First-principles data

Al2WTi2 [C2/m], +2.4% biaxial strain in the (001) plane; HSEsol; average volume per atom: 16 Å3/atom